Calculated properties

| crystal | symmetry | case | theory | remark | result | expt. |
|---|---|---|---|---|---|---|
| Zr2SSeTe2 | No. 6 | free-standing 2D crystal, 1-layer | HISS+SOC | doubtful: this k-mesh is coarse for a metal | ionisation energy 5.10 eV | - |
| BaCa3Pd | - | film, in (10-10) orientation,, ≈14-Å-thick layer with the outermost Ba substituted by Eu, indices in the ordered crystal's lattice basis | HISS | - | computed energy gap 0.00 eV | - |
| Pd6BiO8 | No. 225 | neutral Bi on the Pd site, pure-element reservoirs, 30-atom supercell | BLYP | doubtful: it includes the strain energy of another functional's geometry | formation energy 0.05 eV | - |
| Bi3Te2S | No. 164 | substitutional Br impurity at the Te site (6-fold site), 1 of 12 replaced | GAM | - | computed occupied-unoccupied gap 0.000 eV | - |
| EuRh3B | No. 166 | substitutional Sc impurity at the Eu site, 1 of 7 replaced | r2SCAN | doubtful: the cells may be in different spin or electronic states, so their differences needn't come from the stated change | density of states N(E) averaged over approximately EF ± 0.4 eV 0.981 states/eV per atom; spin polarization near the Fermi level 49.18 %; total magnetization of the cell 32.84 μ_B; highest spin magnetic moment among all atomic sites 6.510 μ_B | - |
| In3GaAl2P6 | C222 | - | r2SCAN | - | V/N 22.9 Å³/atom | - |
| ordered Cd0.6Zn0.4S | No. 5 | - | PBEsol | - | computed largest gap near EF 1.327 eV; computed occupied-unoccupied gap 1.327 eV | - |
| anticotunnite Li2O(010) surface | - | slab thickness = 4.6 Å | r2SCAN+rVV10 | - | computed energy gap 2.84 eV | bulk Li2O (Fm-3m): band gap = 8.0 eV (single crystal) |
| Sr3Mg3Sn2O | P1 | - | vdW-DF-cx | doubtful: it includes the strain energy of another functional's geometry | formation enthalpy -0.92 eV/atom | - |
| Na4Li4HfSnO8 | P-1 | - | r2SCAN | - | computed energy gap 3.21 eV | - |
| Nb6PtGe | Pm-3 | neutral Nb-on-Pt antisite, 32-atom cell | HSE12s | - | density of states N(E) averaged over approximately EF ± 0.4 eV 0.896 states/eV per atom | - |
| In6TeS3Se2 | No. 8 | - | rev-vdW-DF2 | - | V/N 29.4 Å³/atom | - |